Computed values

[rev-vdW-DF2] SiH3 adsorbed on Mo(321) already carrying 10.8 F adatoms per square nanometre, slab cell with a surface area of 1.11 nm² (remark: the layer rearranges into a higher form than its reference, and a lower one may exist): net Bader charge on the adsorbate = -0.20 e, work function change on adsorption = 0.24 eV, highest harmonic wavenumber of the adsorbate = 2129 cm-1
[rev-vdW-DF2] CH2CH2OH adsorbed on Ru(0001) precovered with 5.9 Cl per nm², 1.02 nm² cell: net Bader charge on the adsorbate = -0.16 e, work function change on adsorption = -0.20 eV, highest harmonic wavenumber of the adsorbate = 3123 cm-1